Simulation summary

crystal	space group	system	functional	remark	result
amorphous oxide with a metal composition of In:Ga:Zn = 1:3:6	-	O atom (bonded to 4 Zn; 3.69 Å from the defect) at an O vacancy holding two H (charge 0; as two H on metals; the missing O was bonded to 2 Ga and 1 Zn; nearest metals Ga at 1.8 Å, Ga at 1.9 Å, Zn at 2.5 Å, Ga at 2.6 Å and Zn at 3.2 Å)	LAK on r2SCAN geometries	such values missed their lab check; a learned potential made the glass	¹⁷O quadrupole coupling C_Q (eQV_zz/h) 1.26 MHz
HfN	Fm-3m	freestanding [110]-oriented nanowire, 0.6 nm in diameter,, 8 atoms per repeat, as Hf4N4, 300 K, current along the wire	r²SCAN	not checked against measurements; magnetic here, unlike the bulk, perhaps spuriously; another spin state competes	ballistic Landauer conductance 1.04 G₀; G<sub>ballistic</sub>/A 0.280 ×10¹⁵ S/m²; ballistic G/A as a fraction of the bulk value 0.243; σ/σ<sub>bulk</sub> (same constant τ) 0.123; G↑/(G↑ + G↓) in the ballistic limit (↑ = majority spin) 52 %
AlH2Cl adsorbed on Al/Ru-terminated RuAl(110)	-	-	RPBE//rev-vdW-DF2	the same calculation in rev-vdW-DF2 missed its lab check	adsorption energy E<sub>ads</sub> (negative = bound) -3.28 eV; formation energy (reference species: Al(s), HCl(g), H<sub>2</sub>(g)) -3.49 eV
O vacancy near the amorphous La<sub>2</sub>O<sub>3</sub>/amorphous SiO<sub>2</sub> interface	-	1.6 Å into the amorphous SiO2 from interface 1	HSE	one site in one model; a metastable level; a nearby site is lower; a lower state of another sort isn't counted; this method missed its lab check	E<sub>t</sub> − E<sub>v</sub> (+1/0), a-La<sub>2</sub>O<sub>3</sub> 0.70 eV